Calculated properties

## ordered Si4Sn2.5Ge0.5C (Amm2, #38)
HSE06 results
remark: doubtful: it includes the strain energy of another functional's geometry
excess enthalpy over a mechanical mixture of Pmm2 Si4CGe3 and Pmm2 Si4CSn3: 32.34 meV/atom